Calculated properties

[r2SCAN molecular dynamics] initially clean Cu(111) with 27.3 H atoms added per nm², recoil ejection of Cu from the surface, kick along the outward normal to Cu, 9 Cu-Cu and 4 Cu-H bonds to the surface, 0.98 Å below the highest atom, 0.66 nm² cell at 0 K, one trajectory at 6.027 eV recoil (remark: may be off, as the trajectory didn't conserve energy well): potential energy change at 104.25 fs = 4.18 eV, potential energy change at 129.84 fs = 4.36 eV, potential energy change at 161.63 fs = 4.79 eV, potential energy change at 194.51 fs = 5.08 eV, potential energy change at 229.21 fs = 5.13 eV